First-principles data

| compound | space group | theory | result |
|---|---|---|---|
| monoclinic RuRhTe₄ | No. 14 | r2SCAN meta-GGA | shortest Ru–Te bond length 2.65 Å; shortest Rh–Te bond length 2.68 Å |
| L12 La3In | Pm-3m | r2SCAN meta-GGA | bare Drude plasma energy 3.52 eV; lowest bulk plasmon energy 9.64 eV; −ε′/ε″ (633 nm) 0.50; solar absorptance of an opaque sample 35 %; fraction of daylight transmitted by a 10-nm-thick film 21 %; ⟨ε2^inter⟩ (800–2500 nm) 43 |
| tetragonal MnMg₂CaSe₄ | No. 139 | r2SCAN meta-GGA | average volume per atom 21.9 Å3/atom |
| monoclinic SnNaF₅ | No. 15 | HSE06 hybrid DFT | theoretical band gap 6.96 eV |